Simulation summary

We ran GGA-PBEsol on the point defect N$_{O}$ (site 3 of 4) in monoclinic Ge$_{3}$SiO$_{8}$ (P2/m, no. 10) (with 12.5% nitrogen) (remark: doubtful) and found that its computed widest band gap in the vicinity of the Fermi level is 0.768 eV. Measurements on unstrained La2O3 (P-3m1) find a band gap of 5.7 eV. We ran MS2 on hexagonal La$_{2}$O$_{3}$ (P$\bar{3}$m1, no. 164) ((0001) biaxial strain, ε$_{∥}$ = -1%) and found that its computed widest band gap in the vicinity of the Fermi level is 4.100 eV and its computed E$_{LUMO}$ − E$_{HOMO}$ is 4.100 eV. When Li2S (Immm) (under +3.6% of biaxial strain in the (110) plane) is calculated with HSE, the computed widest band gap in the vicinity of the Fermi level is 4.247 eV and the computed E$_{LUMO}$ − E$_{HOMO}$ is 4.247 eV. When the neutral point defect Se$_{S}$ in trigonal Al$_{4}$TeSe$_{2}$S (P3m1, no. 156) (32 atoms per supercell) is calculated with DFT-LDA, the computed widest band gap in the vicinity of the Fermi level is 0.521 eV and the computed E$_{LUMO}$ − E$_{HOMO}$ is 0.521 eV. When a neutral P-on-Ga antisite (site 3 of 6) in Ga3PAs2 (P3m1) (36-atom cell) is calculated with HSE, the computed widest band gap in the vicinity of the Fermi level is 0.601 eV. When cubic perovskite CsCaF3 (Pm-3m) is calculated with PBE+D3(BJ), the computed widest band gap in the vicinity of the Fermi level is 6.922 eV and the computed E$_{LUMO}$ − E$_{HOMO}$ is 6.922 eV. When the neutral point defect V$_{O}$ (next to 1 Mo) in tetragonal WMoO$_{6}$ (P4/nmm, no. 129) (32 atoms per supercell) is calculated with HSEsol (remark: doubtful: the moment doesn't fit the electron count, so bands are partly filled on this k-mesh), the computed widest band gap in the vicinity of the Fermi level is 1.149 eV, the computed E$_{LUMO}$ − E$_{HOMO}$ is 0.000 eV, the total spin magnetic moment of the cell is 1 μ_B and the maximum site-projected spin moment is 0.222 μ_B. We ran GGA-PBEsol on the point defect Zn$_{Al}$ (site 1 of 5) in monoclinic InAl$_{5}$As$_{6}$ (Cm, no. 8) (with 10% zinc) and found that its computed widest band gap in the vicinity of the Fermi level is 1.259 eV and its computed E$_{LUMO}$ − E$_{HOMO}$ is 0.000 eV. We ran PBE+D3 on tetragonal BaAg$_{2}$Se$_{2}$ (I4/mmm, no. 139) and found that its computed widest band gap in the vicinity of the Fermi level is 0.761 eV and its computed E$_{LUMO}$ − E$_{HOMO}$ is 0.761 eV. We ran GGA-PBEsol on monoclinic KICl$_{2}$ (P2$_{1}$/c, no. 14) and found that its computed widest band gap in the vicinity of the Fermi level is 2.336 eV and its computed E$_{LUMO}$ − E$_{HOMO}$ is 2.336 eV. When the neutral point defect V$_{O}$ (site 5 of 6) in trigonal La$_{3}$YO$_{6}$ (P3m1, no. 156) (30 atoms per supercell) is calculated with HSE06@PBE, the computed widest band gap in the vicinity of the Fermi level is 3.780 eV and the computed E$_{LUMO}$ − E$_{HOMO}$ is 1.379 eV. Experimentally, unstrained GaN (P63mc) has a band gap of 3.45 eV (298 K, direct). We ran GGA-PBE on hexagonal GaN (P6$_{3}$mc, no. 186) ((0001) biaxial strain, ε$_{∥}$ = +4.5%) and found that its computed widest band gap in the vicinity of the Fermi level is 1.132 eV and its computed E$_{LUMO}$ − E$_{HOMO}$ is 1.132 eV. When trigonal La$_{5}$YO$_{9}$ (P3m1, no. 156) is calculated with HSE, the computed widest band gap in the vicinity of the Fermi level is 5.392 eV and the computed E$_{LUMO}$ − E$_{HOMO}$ is 5.392 eV. We ran GGA-PBEsol on the neutral point defect Ti$_{i}$ in monoclinic ZrTi$_{3}$O$_{8}$ (P2, no. 3) (24 atoms per supercell) and found that its computed widest band gap in the vicinity of the Fermi level is 2.414 eV and its computed E$_{LUMO}$ − E$_{HOMO}$ is 0.000 eV. When the neutral point defect In$_{Ga}$ (site 2 of 3) in monoclinic Cu$_{4}$InGa$_{3}$O$_{8}$ (P2/m, no. 10) (32 atoms per supercell) is calculated with GGA-PBEsol, the computed widest band gap in the vicinity of the Fermi level is 0.683 eV and the computed E$_{LUMO}$ − E$_{HOMO}$ is 0.683 eV. We ran GGA-PBE on the neutral point defect V$_{S}$ (next to 1 Hf, 3 S and 3 Zr) in trigonal HfZr$_{2}$S$_{6}$ (P$\bar{3}$m1, no. 164) (36 atoms per supercell) and found that its computed widest band gap in the vicinity of the Fermi level is 0.405 eV and its computed E$_{LUMO}$ − E$_{HOMO}$ is 0.000 eV.